Within transition-state theory on HSE06-D3(BJ)//r²SCAN+rVV10 with a CCSD(T) cluster correction, the reaction O-BCl2* + H2O2 → O-BCl(OOH)* + HCl (co-reactant's ligand exchange; following O-H* + BCl3 → O-BCl2* + HCl; the grafted B is bonded to one O of the surface) on hydroxylated α-cristobalite SiO2(101) (single silanols, 4.9 OH/nm²) (1.63 nm² cell) (remark: r2SCAN+rVV10 missed its lab check on barriers) is found to have a log10 k for the surface reaction of the adsorbed reactant (k in s⁻¹, 300 °C) of 8.7 and a log10 k for the surface reaction of the adsorbed reactant (k in s⁻¹, 400 °C) of 9.3.

Within DD-PBE0 on r²SCAN geometries, an excess Rh atom in non-crystalline TeO2 (charge +1, mean over cells) (remark: not checked against measurements; a learned potential made the glass; a lower path may be missing) is found to have a ΔE‡ for 10 Å migration from the lowest-energy site of 2.52 eV.

Within DFT-PBEsol, the band of the antisymmetric Si-C stretch of CH3 bonded to Si (mixed with the rock of CH3 bonded to Si; one mode per cell) at the reacting site after the step SiMe3(NMe2) → SiMe3* + NMe2* on bare InP(110) (1.5 nm² cell) (remark: not checked against measurements; the product may have lower forms) is found to have an IR intensity per cell from the dynamic dipole normal to the surface of 0.4 km/mol.

Within DFT-r2SCAN, an In atom (bonded to 6 O at 2.13 to 2.32 Å) in amorphous In-Zn oxide (In:Zn = 2:1) (defect-free, quenched sample 6) (remark: such values missed their lab check, which had only other elements; a learned potential made the glass) is found to have a ¹¹⁵In nuclear quadrupole coupling constant (C_Q) of -174 MHz and an EFG tensor asymmetry of 0.32.

Within HSE06 on r²SCAN geometries, a Ga atom (bonded to 4 O; to 5 O without the defect; 1.98 Å from the defect) at an O vacancy (charge +2; the missing O was bonded to 4 Ga; nearest metals Ga at 2.0 Å, Ga at 2.1 Å, Ga at 2.5 Å, Ga at 2.7 Å and Ga at 3.1 Å) in a-Ga2O3 (remark: such values missed their lab check; a learned potential made the glass) is found to have a quadrupole interaction constant C_Q of the ⁷¹Ga nucleus of -23.6 MHz.

Within B3LYP-D4/C-PCM, the second intermediate in the aqueous cleavage of the Ge-Si bond of GeH(OH)2-SiH3 (a cluster model of SiGe) by F⁻ with NH4⁺ (3 further explicit waters, etchant at 1 mol/L, its parts already together, associative path; at this point: with the bond broken and a new group on the center) is found to have a distance between the central Ge and the leaving Si of 4.250 Å, a Ge–F distance to the incoming group of 1.797 Å and an angle θ between the newly formed bond and the bond to the leaving group (LG) of 143 degrees.

Within r²SCAN with HSE06 band edges, N_O in yttrium aluminum garnet (Y3Al5O12) (remark: the host's gap may be too narrow; this method missed its lab check) is found to have a transition level ε(+3/+1) measured from the VBM of 1.47 eV and a transition level ε(+3/+1) measured down from the CBM of 4.79 eV.

Within ωB97X-D3(BJ), the bimolecular gas-phase exchange SiF4 + SiH2Cl2 → SiHF3 + SiHCl2F is found to have an entropy of activation at 298 K and 1 bar (singlet pathway, from separated reactants) of -152.5 J/(mol K) and a zero-point energy correction to the activation enthalpy from separated reactants (singlet pathway) of 4.6 kJ/mol.

Within optB88-vdW on rev-vdW-DF2 geometries, an ordered monolayer of the carboxylic acid C12H24O2 (R-COOH → RCOO* + H*, R = undecyl, H* on a surface anion) on bare monoclinic ZrO2(-111) (remark: not checked against measurements; a small difference, which magnifies errors) is found to have a differential reaction energy per molecule from 2.25 to 4.51 molecules/nm² (negative = favorable) of -2.9 eV.

intermediate, acid hydrolysis of Ge-Si in Ge(OH)3-SiH3 by H3O⁺ (aq), SiGe cluster model (3 further explicit waters, etchant at 1 mol/L, dissociative path; at this point: with the bond broken and nothing in its place) was studied in ωB97M-V/SMD//B3LYP-D4, where its Wiberg bond order (WBO) of the germanium–silicon bond to the leaving group equals 0.10, its IAO charge on the central Ge atom equals 1.76 e and its IAO charge q(Si) of the leaving atom equals 0.76 e.

Within r²SCAN+rVV10//rev-vdW-DF2, Mo((CH3)3CN)2Cl2* -> Mo(CH3C(CH2)(CH3)N)((CH3)3CN)Cl2* + H* on Mo(110) with 11.4×10¹⁴ Si cm⁻² preadsorbed (1.75 nm² cell) (remark: the same calculation in rev-vdW-DF2 missed its lab check on clean surfaces' barriers; the surface itself rearranges) is found to have a transition-state energy relative to the gas-phase reactant of -1.28 eV.

Cl on C's site next to P on Si's site in 4H-SiC in P63mc (4H polytype, charge -1, spin 1/2, on the hexagonal site of C and the quasi-cubic site of Si, about C1 symmetry, nucleus: C with 4 Si at 1.88 to 1.90 Å, 4.42 Å from the atom with the most spin) was studied in PBEsol on HSE06 geometries, where its isotropic ¹³C hyperfine coupling constant equals 25.0 MHz, its ¹³C anisotropic hyperfine parameter b (A∥ = a + 2b) equals 1.36 MHz and its Voronoi spin population of the atom equals 0.015 electrons.

interstitial O2 in a-InGaZnO with In:Ga:Zn = 1:2:1 (mean over sites beside voids) was studied in HSE06 (relaxed in HSE06) + transition-state theory with r²SCAN prefactors (remark: a learned potential made the glass; not checked against measurements; it may sooner change its charge at most sites; a lower hop is often missed; one hop doesn't show how mobile it is), where its log₁₀(k/s⁻¹) of the lowest-barrier O2 migration hop at 100 °C, q = 0 equals -13.4, its log₁₀(k/s⁻¹) of the lowest-barrier O2 migration hop at 250 °C, q = 0 equals -6.0 and its log₁₀(k/s⁻¹) of the lowest-barrier O2 migration hop at 400 °C, q = 0 equals -1.9.

The etch step (*Ge)(*GeF)2GeF + F(g) → (*Ge)(*GeF)GeF2 + *GeF• (F• breaking the Ge-Ge chain bond) on Ge(110) with every top Ge atom bearing a single F (1.36 nm² cell) was studied in HSE06-D3(BJ)//r²SCAN+rVV10 (remark: not checked against measurements), where its reaction energy ΔEr from the isolated reactants to the product equals -2.26 eV.

Interstitial C in bixbyite In2O3 in Ia-3 (charge +4, no free-carrier scattering, 1e20 defects/cm³, 300 K, relaxation-time approximation) was studied in HSE06 (partly with r²SCAN force constants) + T-matrix and Boltzmann transport (remark: the same calculation in r2SCAN missed its lab check on dopants that give free carriers; the defect's scattering is probably a little low), where its frequency up to which the spectral thermal conductivity integrates to 50% of κ_lat equals 1.2 THz and its mean free path below which phonons carry 50% of the heat equals 160 nm.

Ti_La in hexagonal La2O3 (charge +2, spin 1/2, about Cs symmetry, nucleus: O with 1 Ti at 1.83 Å and 3 La at 2.57 to 2.79 Å, 2.97 Å from the atom with the most spin, mean of 2 alike) was studied in DFT-HSE06, where its ¹⁷O principal hyperfine coupling constant (smallest in magnitude) equals 0.05 MHz, its intermediate-magnitude principal value of the ¹⁷O hyperfine tensor equals 0.26 MHz, its principal component of A(¹⁷O) with the largest absolute value equals -16.0 MHz and its core-polarisation term of the isotropic ¹⁷O HFCC equals 4.51 MHz.

Within DFT-HSE06, Zr_Al in cubic ordered AlSb0.125As0.875 in F-43m, #216 (an ordered alloy, on the 16e site with 4 As neighbours at a mean 2.48 Å) (remark: this method missed its lab check on levels) is found to have a ZPL (h⁺ capture at q = 0) of 1.11 eV, a structural relaxation energy after a defect of charge 0 captures a hole of 0.12 eV, a ⟨ħω⟩ (h⁺ capture, initial q = 0) of 38 meV, a lower limit of the Huang-Rhys parameter for hole capture at q = 0 of 3.2, a classical barrier for nonradiative hole capture in charge state 0 of 2.03 eV and a luminescence peak if a centre of charge 0 captures a hole radiatively of 0.99 eV.

Within LAK on r²SCAN geometries, MgZnO2 (Pmc21) with W on 6.25% of the Zn sites (1.3×10²¹ cm⁻³) (ordered alloy, periodic array of neutral dopants, at the undoped r2SCAN lattice, site symmetry 1, no spin-orbit coupling) (remark: not checked against measurements; another form is close in energy, and other methods may prefer it) is found to have a net magnetisation per impurity atom of 2 Bohr magnetons, a W local moment of 1.45 Bohr magnetons and a local magnetic moment on the neighbors of W of 0.12 Bohr magnetons.

Within r²SCAN+rVV10, a free-standing (110) slab of tetragonal (P42/nmc) HfO2 with 6 cation layers (indexed on a 3.6 × 3.6 × 5.2 Å cell, with 1 NH3 taken up on each face per 26 Å² cell) (remark: not checked against measurements; it may have no barrier to the lower form; only metastable) is found to have a relative change in interlayer spacing from the bulk value for cation layers 1 and 2 (layer 1 at the surface, mean of the two faces) of 1.5 %, a relative change in interlayer spacing from the bulk value for cation layers 2 and 3 (layer 1 at the surface, mean of the two faces) of -0.6 % and a relative change in interlayer spacing from the bulk value for cation layers 3 and 4 (layer 1 at the surface, mean of the two faces) of 1.4 %.

Within HSE06 on r²SCAN geometries, an O atom (bonded to 1 In and 3 Ga at 1.89 to 2.47 Å) in amorphous mixed oxide of indium, gallium and zinc in the atomic proportions 2:3:1 (defect-free, quenched sample 3) (remark: such values missed their lab check; a learned potential made the glass) is found to have a ¹⁷O QCC (C_Q) of -2.47 MHz.

The reaction O-AlH2(NMe3)* + H2O → O-AlH(OH)(NMe3)* + H2 (co-reactant's ligand exchange; following O-H* + AlH3(NMe3) → O-AlH2(NMe3)* + H2; the grafted Al is bonded to one O and one OH of the surface) on hydroxylated α-Al2O3(0001), with 15.3 bridging OH per nm² (1.37 nm² cell) was studied in HSE06-D3(BJ)//r²SCAN+rVV10, where its lowest unoccupied orbital energy of the slab on the vacuum scale after the step, once any gaseous product has left equals -0.68 eV.

Within PBE0-D3(BJ)/SMD//B3LYP-D4 with no outer waters, the aqueous conversion of [Bi(H3SiO4)(OH)(H2O)5]⁺ (distorted pentagonal bipyramidal, singlet, ligand bound by 1 O, protonated at O ×3) to [Bi(H3SiO4)(OH)(H2O)4]⁺ (pentagonal pyramidal, singlet, ligand bound by 1 O, protonated at O ×3) (balanced by liquid water; ligand, in any protonation state: silicate) (remark: not checked against measurements) is found to have a ΔG⦵ at 25 °C of -11.3 kJ/mol.

the reaction Al(CH3CH(CH2)CH3)2(Cp)* → Al(CH3CH(CH2)CH3)(Cp)* + CH3CH(CH2)CH3* on Al/Co-terminated CoAl(110) was studied in harmonic transition-state theory on r²SCAN+rVV10//rev-vdW-DF2 (remark: the same calculation in rev-vdW-DF2 missed its lab check on barriers; an adsorbate's ring lies on the surface, and has nearly left its metal; the slab's lower magnetic state isn't used), where its log10 kf(200 °C) in s⁻¹ equals 8.4, its log10 kf(300 °C) in s⁻¹ equals 9.2 and its log10 kf(400 °C) in s⁻¹ equals 9.7.

Within DFT (LDA), polar orthorhombic (Pca21) ZrO2 with Mg on 6.25% of the cation sites and Ta on 12.5% of the cation sites (stress-free, one quasi-random Zr26Ta4Mg2O64 cell, uniform polarization reversal with oxygen crossing the cation planes, through Pbcm) (remark: the same calculation in r2SCAN+rVV10 missed its lab check; real films switch at far lower fields) is found to have an intrinsic coercive field from max. dE/dP along the path, forward switching of 14.7 MV/cm and an intrinsic Ec from the steepest slope of the path (backward) of 15.8 MV/cm.